* hydroxylated monoclinic HfO2(-111) surface (2.3 terminal OH/nm², 2.3 bridging OH/nm²), surface O atom (bonded to Hf, and to Hf of the adsorbate; level with the adsorbate-free surface's top heavy atom) beside the adsorbed product of the step (O)2Hf(C5H5)(NMe2)* + H2O → (O)2Hf(C5H5)(OH)* + HNMe2 (earlier: HfCp(NMe2)3 binds at O-H and loses NMe2 as HNMe2, then the grafted group loses NMe2 as HNMe2 to another O-H), coverage 0.76 per nm²: r2SCAN+rVV10 (remark: the product may have lower forms) internuclear distance of the oxygen-hafnium bond 2.01 angstrom, O–Hf(ads) bond length 1.93 angstrom